Simulation summary

formula; symmetry; system; theory; surface energy [J/m2]
(100)-oriented Ir2As2TeSe surface; P21; -; r2SCAN+rVV10; 1.47
NaNi2Ge2; I4/mmm; (001) surface, no spin; DFT-r2SCAN; 0.69